Simulation summary

Compound & System & Functional & Remark & Result \\
\hline
non-crystalline In–Ga–Zn oxide with [In]:[Ga]:[Zn] = 1:3:2 & Ga atom (bonded to 5 O; 3.56 Å from the defect) at interstitial H (charge +1; as a hydroxyl; nearest metals Ga at 2.3 Å, Ga at 2.4 Å, Zn at 2.5 Å, Zn at 2.9 Å and Ga at 3.1 Å) & LAK on r2SCAN geometries & such values missed their lab check; a learned potential made the glass; includes a lasting rearrangement of the glass & C_Q (e²qQ/h) of ⁷¹Ga 10.3 MHz \\
non-crystalline In–Ga–Zn oxide with [In]:[Ga]:[Zn] = 2:3:1 & Ga atom (bonded to 4 O; 2.31 Å from the defect) at an O vacancy with one H 5.5 Å away (charge +1; as H on metal; the missing O was bonded to 1 In and 2 Ga; the metals nearest to the vacant site are Ga at 1.8 Å, Ga at 2.1 Å, In at 2.3 Å, Ga at 2.8 Å and Ga at 3.3 Å) & LAK on r2SCAN geometries & such values missed their lab check; a learned potential made the glass & C_Q (e²qQ/h) of ⁷¹Ga 13.9 MHz \\
amorphous gallium zinc oxide with an atomic Ga:Zn ratio of 2:1 & Ga atom (bonded to 4 O at 1.81 to 1.91 Å), defect-free, quenched sample 8 & DFT (r2SCAN) & such values missed their lab check; a learned potential made the glass & C_Q (e²qQ/h) of ⁷¹Ga 18.6 MHz; EFG tensor asymmetry 0.42 \\
amorphous In-Ga oxide (In:Ga = 1:1) & Ga atom (bonded to 5 O; 2.63 Å from the defect) at an O vacancy holding one H (charge +1; as H on metal; the missing O was bonded to 2 In and 2 Ga; nearest metals Ga at 1.6 Å, In at 2.2 Å, In at 2.3 Å, Ga at 2.6 Å and Ga at 3.6 Å) & DFT (r2SCAN) & such values missed their lab check; a learned potential made the glass & C_Q (e²qQ/h) of ⁷¹Ga 22.9 MHz; EFG tensor asymmetry 0.87 \\
non-crystalline In–Ga–Zn oxide with [In]:[Ga]:[Zn] = 3:2:1 & Ga atom (neighbours O at 1.82, 1.88 and 1.94 Å; H at 1.52 Å; nearest metal Zn at 2.77 Å; 1.52 Å from the defect) at an O vacancy holding one H (charge -1; as H on metal; the missing O was bonded to 1 In, 1 Ga and 1 Zn; nearest metals In at 1.7 Å, Ga at 1.8 Å, Ga at 2.7 Å, Ga at 3.1 Å and In at 3.7 Å) & HSE06 on r2SCAN geometries & such values missed their lab check; a learned potential made the glass; metals trap two of the electrons, and in HSE06 such forms are almost never as stable as charge +1; includes a lasting rearrangement of the glass & C_Q (e²qQ/h) of ⁷¹Ga -38.5 MHz; EFG tensor asymmetry 0.76 \\
amorphous gallium zinc oxide with an atomic Ga:Zn ratio of 1:1 & Ga atom (bonded to 5 O; 3.49 Å from the defect) at interstitial H (charge -1; as H on metal; nearest metals Zn at 1.6 Å, Zn at 2.2 Å, Zn at 2.4 Å, Zn at 2.8 Å and Ga at 2.8 Å) & LAK on r2SCAN geometries & such values missed their lab check; a learned potential made the glass; usually not the lowest form at this charge; includes a lasting rearrangement of the glass & C_Q (e²qQ/h) of ⁷¹Ga 14.2 MHz \\
Ga2O3 with an amorphous structure & Ga atom (bonded to 4 O; 3.17 Å from the defect) at interstitial H (charge -1; as H on metal; nearest metals Ga at 1.7 Å, Ga at 1.9 Å, Ga at 2.8 Å, Ga at 3.2 Å and Ga at 3.3 Å) & LAK on r2SCAN geometries & such values missed their lab check; a learned potential made the glass; usually not the lowest form at this charge & C_Q (e²qQ/h) of ⁷¹Ga 20.3 MHz \\
amorphous gallium zinc oxide with an atomic Ga:Zn ratio of 5:1 & Ga atom (bonded to 4 O; 3.80 Å from the defect) at an O vacancy holding two H (charge +2; as one H on metal and a hydroxyl; the missing O was bonded to 2 Ga and 1 Zn; nearest metals Ga at 1.8 Å, Ga at 2.1 Å, Zn at 2.5 Å, Ga at 2.9 Å and Ga at 3.1 Å) & DFT (r2SCAN) & such values missed their lab check; a learned potential made the glass & C_Q (e²qQ/h) of ⁷¹Ga -8.1 MHz; EFG tensor asymmetry 0.57 \\
amorphous gallium zinc oxide with an atomic Ga:Zn ratio of 1:5 & Ga atom (with a share of the trapped electrons; neighbours O at 1.87, 1.90 and 1.94 Å; nearest metal Ga at 2.51 Å; 1.76 Å from the defect) at an O vacancy (charge 0; the missing O was bonded to 2 Ga and 1 Zn; nearest metals Ga at 1.6 Å, Ga at 1.8 Å, Zn at 2.5 Å, Zn at 3.0 Å and Zn at 3.4 Å) & HSE06 on r2SCAN geometries & such values missed their lab check; a learned potential made the glass & C_Q (e²qQ/h) of ⁷¹Ga -14.1 MHz; EFG tensor asymmetry 0.27 \\
non-crystalline In–Ga–Zn oxide with [In]:[Ga]:[Zn] = 1:3:6 & Ga atom (bonded to 4 O at 1.84 to 1.89 Å), defect-free, quenched sample 7 & HSE06 on r2SCAN geometries & such values missed their lab check; a learned potential made the glass & C_Q (e²qQ/h) of ⁷¹Ga 17.4 MHz \\
non-crystalline In–Ga–Zn oxide with [In]:[Ga]:[Zn] = 1:4:1 & Ga atom (bonded to 5 O; to 4 O without the defect; 2.52 Å from the defect) at interstitial H (charge -1; as a hydroxyl; nearest metals Ga at 2.3 Å, Ga at 2.5 Å, Ga at 2.5 Å, Ga at 2.6 Å and Ga at 2.7 Å) & LAK on r2SCAN geometries & such values missed their lab check; a learned potential made the glass; it may ionize in a larger cell; metals trap two of the electrons, and in HSE06 such forms are almost never as stable as charge +1 & C_Q (e²qQ/h) of ⁷¹Ga 17.4 MHz \\
amorphous indium gallium oxide with an atomic In:Ga ratio of 1:2 & Ga atom (bonded to 4 O; 4.00 Å from the defect) at interstitial H (charge -1; as H on metal; nearest metals Ga at 1.5 Å, In at 2.7 Å, Ga at 2.8 Å, Ga at 3.5 Å and Ga at 3.6 Å) & LAK on r2SCAN geometries & such values missed their lab check; a learned potential made the glass; usually not the lowest form at this charge; includes a lasting rearrangement of the glass; the sign means little, as η is near 1 & C_Q (e²qQ/h) of ⁷¹Ga -21.3 MHz \\
amorphous indium gallium oxide with an atomic In:Ga ratio of 1:5 & Ga atom (bonded to 4 O; 2.38 Å from the defect) at an O vacancy (charge +2; the missing O was bonded to 3 Ga; nearest metals Ga at 1.8 Å, Ga at 2.3 Å, Ga at 2.4 Å, Ga at 2.5 Å and In at 3.5 Å) & DFT (r2SCAN) & such values missed their lab check; a learned potential made the glass & C_Q (e²qQ/h) of ⁷¹Ga -16.8 MHz; EFG tensor asymmetry 0.66 \\
amorphous InGaZnO4 of low density (4.75 g/cm³) & Ga atom (bonded to 4 O; to 5 O without the defect; 2.18 Å from the defect) at an O vacancy (charge +2; the missing O was bonded to 1 In, 1 Ga and 2 Zn; nearest metals Zn at 1.9 Å, Ga at 2.2 Å, In at 2.6 Å, Zn at 2.7 Å and Zn at 3.0 Å) & DFT (r2SCAN) & such values missed their lab check; a learned potential made the glass; includes a lasting rearrangement of the glass & C_Q (e²qQ/h) of ⁷¹Ga 22.0 MHz; EFG tensor asymmetry 0.47 \\
non-crystalline In–Ga–Zn oxide with [In]:[Ga]:[Zn] = 1:2:1 & Ga atom (bonded to 4 O at 1.82 to 1.92 Å) (the higher in coupling of 2 such), defect-free, quenched sample 6 & DFT (r2SCAN) & such values missed their lab check; a learned potential made the glass & C_Q (e²qQ/h) of ⁷¹Ga 24.6 MHz; EFG tensor asymmetry 0.84 \\
non-crystalline In–Ga–Zn oxide with [In]:[Ga]:[Zn] = 3:1:1 & Ga atom (bonded to 4 O; 2.52 Å from the defect) at interstitial H (charge -1; as a hydroxyl; nearest metals Ga at 2.5 Å, In at 2.7 Å, Ga at 2.7 Å, In at 2.9 Å and Ga at 3.1 Å) & DFT (r2SCAN) & such values missed their lab check; a learned potential made the glass; it may ionize in a larger cell; metals trap two of the electrons, and in HSE06 such forms are almost never as stable as charge +1; includes a lasting rearrangement of the glass & C_Q (e²qQ/h) of ⁷¹Ga -7.3 MHz; EFG tensor asymmetry 0.48 \\
non-crystalline In–Ga–Zn oxide with [In]:[Ga]:[Zn] = 2:1:1 & Ga atom (bonded to 4 O; 3.25 Å from the defect) at an O vacancy with one H 3.1 Å away (charge -1; as H on metal; the missing O was bonded to 1 Ga and 2 Zn; the metals nearest to the vacant site are Zn at 1.6 Å, Ga at 1.6 Å, Zn at 2.2 Å, Zn at 2.6 Å and In at 3.3 Å) & DFT (r2SCAN) & such values missed their lab check; a learned potential made the glass; the structure isn't a minimum in HSE06; it may ionize in a larger cell; metals trap two of the electrons, and in HSE06 such forms are almost never as stable as charge +1; the sign means little, as η is near 1 & C_Q (e²qQ/h) of ⁷¹Ga 9.8 MHz; EFG tensor asymmetry 0.92 \\